First-principles data

## rhombohedral Ta$_{3}$Ge$_{2}$C$_{2}$(0001) surface (R$\bar{3}$m)
r2SCAN meta-GGA results
electron work function: 5.6 eV

## hexagonal GaRuThH$_{2}$(11$\bar{2}$4) surface (P6$_{3}$/mmc)
r2SCAN meta-GGA results
electron work function: 3.8 eV

## rhombohedral Mo$_{4}$Ti$_{3}$(10$\bar{1}$7) surface (R$\bar{3}$m)
r2SCAN meta-GGA results
electron work function: 4.6 eV

## monoclinic ZnV$_{4}$Si$_{7}$(20$\bar{1}$) surface (C2/c)
r2SCAN meta-GGA results
electron work function: 4.4 eV

## AuCu3-type Pd$_{3}$Y(221) surface
r2SCAN meta-GGA results
electron work function: 3.9 eV

## orthorhombic PtBaSe$_{2}$(010) surface (Cmcm)
r2SCAN+rVV10 results
electron work function: 3.0 eV

## tetragonal AlNiPt$_{2}$(101) surface (P4/mmm)
r2SCAN+rVV10 results
electron work function: 4.7 eV

## Pt7Sn3 (C2/m), (001) surface
r2SCAN meta-GGA results
electron work function: 4.4 eV

## orthorhombic Ru$_{2}$Sc$_{4}$BaSb(010) surface (Cmcm)
r2SCAN+rVV10 results
electron work function: 2.1 eV

## Ac5Ge3 (P63/mcm), (11-22) surface
r2SCAN+rVV10 results
electron work function: 2.9 eV

## monoclinic NbAs$_{2}$(40$\bar{1}$) surface (C2/m)
r2SCAN meta-GGA results
electron work function: 5.0 eV

## Hf5GaGe3 (P63/mcm), (0001) surface
r2SCAN meta-GGA results
electron work function: 4.0 eV

## cubic Zn$_{2}$Pd$_{6}$B(311) surface (Fm$\bar{3}$m)
r2SCAN meta-GGA results
electron work function: 4.7 eV

## cubic Zn$_{3}$Zr(111) surface (Pm$\bar{3}$m)
r2SCAN meta-GGA results
electron work function: 3.5 eV

## Ni4N (Pm-3m), (111) surface
r2SCAN meta-GGA results
electron work function: 5.2 eV

## Li4RhH4 (I4/m), (101) surface
r2SCAN meta-GGA results
electron work function: 2.6 eV

## monoclinic Ir$_{4}$Si$_{3}$Te(100) surface (P2$_{1}$/c)
r2SCAN meta-GGA results
electron work function: 4.5 eV

## orthorhombic Nb$_{3}$TiS$_{6}$(001) surface (Pmma)
r2SCAN+rVV10 results
electron work function: 4.1 eV

## α-Ti(10$\bar{1}$0) surface
r2SCAN meta-GGA results
electron work function: 3.9 eV
experimental value: Ti (P63/mmc): work function 4.09 eV (mean of literature values)

## tetragonal Cd$_{4}$NiTi$_{4}$(210) surface (I4/mmm)
r2SCAN meta-GGA results
electron work function: 3.6 eV

## rhombohedral Zr$_{5}$CN$_{4}$(01$\bar{1}$2) surface (R$\bar{3}$m)
DFT (PBEsol) results
electron work function: 3.1 eV

## Ho-Pd-Ga compound HoPdGa2 (No. 63), (112) surface plane
r2SCAN meta-GGA results
electron work function: 4.0 eV

## tetragonal TiSiAs(001) surface (P4/nmm)
r2SCAN meta-GGA results
electron work function: 4.9 eV

## tetragonal SnGaScSrBaO$_{3}$(101) surface (P4/nmm)
DFT (PBEsol) results
electron work function: 2.9 eV